Simulation summary

rev-vdW-DF2//r2SCAN+rVV10 run on bare Ru(0001) slab, reaction [C4H6O2]H* + RuO4 → [C4H6O2]ORuO2(OH)* at a full inhibitor layer of butanoic acid (bound by nPrCOOH → C4H7O2* + ½ H2; 6.3 per nm²), 1.57 nm² periodic slab model (remark: not checked against measurements) finished: reaction energy from the separated reactants to the adsorbed products = -1.30 eV
optB88-vdW//r2SCAN+rVV10 run on amorphous HfO2 with 6.7 OH/nm², (cyclopentadienyl)tris(dimethylamido)zirconium adsorbed on a full inhibitor layer of aniline (bound by aniline + OH* → C6H6N* + H2O; 4.2 per nm²), 1.19 nm² periodic slab model (remark: not checked against measurements; one patch of a glass that a learned potential made) finished: molecular adsorption energy (negative if bound) = -0.95 eV
transition-state theory on ωB97M-V//r2SCAN+rVV10 run on 2×1 reconstruction of the Si0.5Ge0.5 (100) surface terminated with one hydrogen per dimerized atom, reaction Ge-H* + Si3H8 → Ge-SiH(SiH3)2* + H2, in-plane cell area 1.22 nm², pressure of the gas 10 Pa (remark: r2SCAN+rVV10 missed its lab check on sticking probabilities; one random arrangement of the alloy) finished: Arrhenius activation energy Ea with the adsorbed state as initial state, T = 250 °C = 2.21 eV, common logarithm of the forward reaction rate coefficient (per second, from the adsorbed state) at 250 °C = -8.6, log10(k_rev/s⁻¹) at 250 °C = -12.3, log10 of the reaction probability at 250 °C = -20.5
transition-state theory on rev-vdW-DF2//r2SCAN+rVV10 run on β-Si3N4(0001) with 6.0 OH and 6.0 NH per nm², carrying the product of O-H* + Ru(EtCp)(NC4H4) → O-Ru(EtCp)* + pyrrole, reaction Ru(EtCp)* + H2 → RuH(EtCp)* + H* (with that H on an atom that held the fragment), in-plane cell area 1.50 nm², pressure of the gas 10 Pa (remark: not checked against measurements; the product can fall back, so it assumes a further step that takes 1 s; the slab has a lower form) finished: log10 of the site-normalized net reaction rate in s⁻¹ at 150 °C, with competing channels neglected = -11.9, log10 of the site-normalized net reaction rate in s⁻¹ at 250 °C, with competing channels neglected = -11.8, log10 of the site-normalized net reaction rate in s⁻¹ at 350 °C, with competing channels neglected = -11.7, log10 of the site-normalized net reaction rate in s⁻¹ at 450 °C, with competing channels neglected = -11.6
optB88-vdW//r2SCAN+rVV10 run on bare Co(0001) slab, reaction C2H5O* → C2H5* + O* at a full inhibitor layer of ethanol (bound by EtOH → C2H5O* + ½ H2; 5.4 per nm²), 1.47 nm² periodic slab model (remark: r2SCAN+rVV10 missed its lab check on layers' densities and losses) finished: activation barrier = 1.33 eV
transition-state theory on rev-vdW-DF2//r2SCAN+rVV10 run on hydroxylated monoclinic ZrO2(-111), with 4.5 bridging OH per nm², carrying the product of O-H* + Ru(EtCp)(NC4H4) → O-Ru(EtCp)* + pyrrole, H2 adsorbed, in-plane cell area 1.33 nm², pressure of the gas 10 Pa (remark: not checked against measurements; the precursor's own reaction is doubtful) finished: lg θeq for molecular adsorption at 250 °C, with no reactions considered = -8.2
transition-state theory on r2SCAN+rVV10 run on bare W(110) slab, reaction C11H26NSi* + H2O → C11H27NOSi + H* at a full inhibitor layer of (dimethylamino)dimethyl(octyl)silane (bound by SiMe2(nOct)(NMe2) → SiC11H26N* + CH3*; 1.3 per nm²), in-plane cell area 1.48 nm², pressure of the gas 10 Pa (remark: this method missed its lab check on layers' densities and losses; the reference surface relaxed to a lower form) finished: activation energy from the local Arrhenius slope for gaseous product desorption at 250 °C = 2.11 eV, log10 of the prefactor of desorption of the gaseous product in s⁻¹ at 250 °C = 21.7, log10[k_des(product) (s⁻¹)] at 250 °C = 1.3
transition-state theory on rev-vdW-DF2//r2SCAN+rVV10 run on bare Cu(111) slab, reaction SiH3(NSi2H6) → SiH2(NSi2H6)* + H* at a full inhibitor layer of aniline (bound by aniline → C6H6N* + ½ H2; 5.4 per nm²), less one molecule per cell,, in-plane cell area 1.48 nm², pressure of the gas 10 Pa (remark: not checked against measurements; an unconfirmed saddle; assumes that the H is carried off; the top may be a constrained point on the way into the layer; with estimated vibrations) finished: log10 of the site-normalized net reaction rate in s⁻¹ at 150 °C, with competing channels neglected = -6.2, log10 of the site-normalized net reaction rate in s⁻¹ at 250 °C, with competing channels neglected = -5.4, log10 of the site-normalized net reaction rate in s⁻¹ at 350 °C, with competing channels neglected = -4.8
RPBE//r2SCAN+rVV10 run on TiN(111) ending in a complete oxygen layer at the would-be nitrogen sites, with every third O atom bonded to H, H2O adsorbed on a full inhibitor layer of trimethoxy(propyl)silane (bound by Si(nPr)(OMe)3 + H* → SiC5H13O2* + CH4O; 1.8 per nm²), 1.62 nm² periodic slab model (remark: r2SCAN+rVV10 missed its lab check on layers' densities and losses) finished: molecular adsorption energy (negative if bound) = -0.26 eV
transition-state theory on HSE06-D3(BJ)//r2SCAN+rVV10 run on amorphous Ta2O5 with 4.7 OH per nm², carrying the product of Ru(PhEt)(Et-chd) → RuC8H12* + C8H10* (and then C8H10 leaves to the gas), reaction Ru(Et-chd)* + H2 → Ru(H2)* + Et-chd (with the co-reactant's H-H bond parted), 1.27 nm² cell, gas at 10 Pa (remark: not checked against measurements; a barrierless path may exist; a higher saddle may lie on the way; a lower path may exist; includes a rearrangement of the surface; one patch of a glass that a learned potential made; the precursor's own reaction is doubtful; the slab has a lower form) finished: Arrhenius activation energy Ea with the adsorbed state as initial state, T = 250 °C = 1.31 eV, common logarithm of the forward reaction rate coefficient (per second, from the adsorbed state) at 250 °C = 0.7
transition-state theory on optB88-vdW//r2SCAN+rVV10 run on bare Ta(110) slab, MoCl5 adsorbed on a full inhibitor layer of aniline (bound by aniline → C6H6N* + ½ H2; 2.4 per nm²), 1.23 nm² periodic slab model (remark: not checked against measurements; the adsorbed precursor is ionized, so this holds only at about one per cell; with estimated vibrations) finished: Ea(molecular desorption, 400 °C) in the Arrhenius rate law = 2.12 eV, log10[k_des,mol (s⁻¹)] at 250 °C = -3.6, log10[k_des,mol (s⁻¹)] at 400 °C = 1.0, log10[k_des,mol (s⁻¹)] at 550 °C = 3.8
RPBE//r2SCAN+rVV10 run on disordered RuO2 layer on Ru(0001), with 3.8 OH per nm² (a model of ruthenium's native oxide), carrying the product of O-H* + MoOF4 → O-MoOF3* + HF, reaction MoOF3* + H2 → MoHOF2* + HF, 1.57 nm² cell (remark: not checked against measurements; its electronic state is in doubt; one patch of a glass that a learned potential made) finished: reaction barrier from the adsorbed state = 1.50 eV, apparent barrier (transition state vs. separated reactants) = 1.62 eV, reaction energy from the separated reactants to the adsorbed products = 1.31 eV, net reaction energy with reactants and products at infinite separation = 1.06 eV, desorption energy E_des of the gas-phase product = -0.25 eV
transition-state theory on optB88-vdW//r2SCAN+rVV10 run on amorphous Al2O3 with 7.2 OH/nm², reaction Ru(acac)3 → Ru(acac)2* + acac* (Ru(acac)3 = tris(acetylacetonato)ruthenium), in-plane cell area 2.22 nm², pressure of the gas 10 Pa (remark: r2SCAN+rVV10 missed its lab check on sticking probabilities; a lower, reacted state exists; one patch of a glass that a learned potential made; the slab has a lower form; with estimated vibrations) finished: common logarithm of the forward reaction rate coefficient (per second, from the adsorbed state) at 250 °C = -7.4
optB88-vdW//r2SCAN+rVV10 run on methylated amorphous SiO2 with 2.8 × 10¹⁴ Si-CH3/cm² and 1.4 × 10¹⁴ OH/cm² (SiOCH model), reaction O-H* + Ir(MeCp)(chd) → O-Ir(chd)* + MeCpH (Ir(MeCp)(chd) = (1,3-cyclohexadiene)(methylcyclopentadienyl)iridium), 1.45 nm² periodic slab model (remark: r2SCAN+rVV10 missed its lab check on barriers; one patch of a glass that a learned potential made; the slab may have a lower form) finished: reaction barrier from the adsorbed state = 1.39 eV, apparent barrier (transition state vs. separated reactants) = 0.42 eV
transition-state theory on rev-vdW-DF2//r2SCAN+rVV10 run on Mo(110), with half a layer of O in threefold hollows (2×1), reaction Hf(NEtMe)4 → C12H31HfN4* + H* (by C-H scission, on the surface's metal atoms; Hf(NEtMe)4 = tetrakis(ethylmethylamido)hafnium), 1.12 nm² cell, gas at 10 Pa (remark: this method missed its lab check on sticking probabilities; crowded by its periodic images; other bonds change too; with estimated vibrations) finished: Arrhenius activation energy Ea with the adsorbed state as initial state, T = 250 °C = 0.25 eV, common logarithm of the forward reaction rate coefficient (per second, from the adsorbed state) at 250 °C = 11.3, log10(k_rev/s⁻¹) at 250 °C = 11.5, log10 of the reaction probability at 250 °C = 0.0
HSE06-D3(BJ)//r2SCAN+rVV10 run on amorphous MoO3 slab with a surface OH density of 4.1 per nm², modeling the native oxide on molybdenum, reaction O-[C4H12NSi]* + Hf(NMe2)4 → O-Hf(NMe2)3* + [C4H12NSi]NMe2 (Hf(NMe2)4 = tetrakis(dimethylamido)hafnium) at a full inhibitor layer of bis(dimethylamino)dimethylsilane (bound by SiMe2(NMe2)2 + H* → SiC4H12N* + C2H7N; 2.0 per nm²), less one molecule per cell,, 1.46 nm² periodic slab model (remark: not checked against measurements; a structure isn't fully relaxed; from a constrained structure, not a true saddle; its electronic state is in doubt; may be too low, as electrons probably enter the slab's coarsely sampled conduction band; one patch of a glass that a learned potential made) finished: apparent barrier (transition state vs. separated reactants) = 0.28 eV, reaction barrier from the adsorbed state = 2.24 eV
transition-state theory on HSE06-D3(BJ)//r2SCAN+rVV10 run on Cu2O(100) with 5.6 bridging OH per nm² (a model of copper's native oxide), carrying the product of O-H* + CoCp2 → O-Co(C5H5)* + CpH, reaction Co(C5H5)* + H2 → CoH(C5H5)* + H* (with that H on an atom that held the fragment), in-plane cell area 1.43 nm², pressure of the gas 10 Pa (remark: not checked against measurements; a bond of the adsorbed molecule is much longer than in the gas; a spin crossing wasn't calculated; the precursor's own reaction is doubtful) finished: Arrhenius activation energy Ea with the adsorbed state as initial state, T = 250 °C = 0.35 eV, common logarithm of the forward reaction rate coefficient (per second, from the adsorbed state) at 250 °C = 9.6, log10 of forward reaction events per site per second at 250 °C, disregarding the reverse reaction = -5.7
HSE06-D3(BJ)//r2SCAN+rVV10 run on amorphous TiO2 carrying chemisorbed O-Mo(PhEt)(PhEt·H)* (from Mo(PhEt)2 + O-H*, H added to one PhEt), 4.1 OH per nm², reaction Mo(PhEt)(PhEt·H)* + H2 → MoH(PhEt)(PhEt·H)* + H* (with that H on an atom that held the fragment), 1.46 nm² periodic slab model (remark: not checked against measurements; a product has no bond to the surface, and might desorb; one patch of a glass that a learned potential made; other bonds change too; the precursor's own reaction is doubtful) finished: reaction energy from the separated reactants to the adsorbed products = -0.11 eV
transition-state theory on r2SCAN+rVV10 run on 4H-SiC(0001), with one OH on each top Si atom, tricarbonyl(2,3-dimethylbutadiene)ruthenium adsorbed, 0.98 nm² cell (remark: not checked against measurements; on the hexagonally stacked one of this polytype's two terraces) finished: log10[k_des,mol (s⁻¹)] at 150 °C = 11.9
r2SCAN+rVV10 run on uncovered cubic TaN(100) in a distorted form, reaction EtOH → OEt* + H* (by O-H scission, with the H going to the surface's N; EtOH = ethanol), 1.54 nm² periodic slab model (remark: a structure isn't fully relaxed; the ideal slab's distortion is peculiar to this cell) finished: H–N bond length of the newly formed bond in the product = 1.03 Å
transition-state theory on optB88-vdW//r2SCAN+rVV10 run on wurtzite CoO(0001) with 5.7 bridging OH per nm² (a model of native cobalt oxide), tricarbonyl(cycloheptatriene)molybdenum adsorbed, in-plane cell area 1.40 nm², pressure of the gas 10 Pa (remark: not checked against measurements; includes a rearrangement of the surface; the adsorbed molecule has a nearly broken bond; this method nearly closes the oxide's gap) finished: lg θeq for molecular adsorption at 250 °C, with no reactions considered = -0.6
transition-state theory on optB88-vdW//r2SCAN+rVV10 run on hydroxylated (0001) surface of wurtzite ZnO with 5.6 bridging OH groups per nm², MoCl5 adsorbed on a full inhibitor layer of (dimethylamino)trimethylsilane (bound by SiMe3(NMe2) + H* → SiC3H9* + C2H7N; 2.8 per nm²), in-plane cell area 1.44 nm², pressure of the gas 10 Pa (remark: not checked against measurements; the polar slab has an unscreened field; with estimated vibrations) finished: lg θeq for molecular adsorption at 400 °C, with no reactions considered = -9.0
r2SCAN+rVV10 run on NH2/H-terminated Si(100)-(2×1) (one of each per dimer, all NH2 on the same side of the dimer row), reaction [C4H9S]* + MoCl5 → Cl* + [C4H9S]MoCl4 at a full inhibitor layer of butanethiol (bound by BuSH + NH2* → C4H9S* + NH3; 3.4 per nm²), less one molecule per cell,, 1.18 nm² periodic slab model (remark: not checked against measurements) finished: reaction energy from the separated reactants to the adsorbed products = -1.31 eV, net reaction energy with reactants and products at infinite separation = -0.35 eV